Compound  Symmetry  Case  Functional  Result
CaZrIr₄Si₄  P4/mmm  Ir-site Pd (Pd_Ir), on 1 of 12 sublattice sites  r²SCAN  density of states within about 0.4 eV of the Fermi level 0.302 states/eV per atom
NiAs-type AlAs  P63/mmc  Cr substituting for Al, 1 in 18  optB88-vdW+SOC  density of states within about 0.4 eV of the Fermi level 0.220 states/eV per atom; net spin moment of the cell 2.831 μB; largest spin moment on one atom 2.806 μB; largest orbital moment on one atom, in size 0.004 μB
Ti₂ZnSn  P4/mmm  Sn-site Al (Al_Sn), on 1 of 8 sublattice sites  GGA-PBEsol  density of states within about 0.4 eV of the Fermi level 0.806 states/eV per atom
Zr₂Ti₄TaMoGe₄  I4mm  -  r²SCAN  density of states within about 0.4 eV of the Fermi level 0.690 states/eV per atom; energy of mixing from ZrTi2TaGe2 and ZrTi2MoGe2 in the P4mm structure 4.659 meV/atom
Hf₃Ta₂S₃Se₇  P3m1  Se-site Sb (Sb_Se) (site 4 of 7), on 1 of 21 sublattice sites  r²SCAN+SOC  density of states within about 0.4 eV of the Fermi level 0.360 states/eV per atom
AlGeTe3  -  sheet  LDA  density of states within about 0.4 eV of the Fermi level 0.431 states/eV per atom
BaRh₄Sn₆  I4̄2m  -  GGA-PBEsol  density of states within about 0.4 eV of the Fermi level 0.335 states/eV per atom; shear modulus (Hill average) 55.99 GPa; Young's modulus (Hill average) 143.7 GPa; elastic constant C11 201.5 GPa; elastic constant C12 51.19 GPa; elastic constant C13 67.81 GPa
Co3Si  P63/mmc  Sb substituting for Co, 1 in 18  BEEF-vdW  density of states within about 0.4 eV of the Fermi level 1.319 states/eV per atom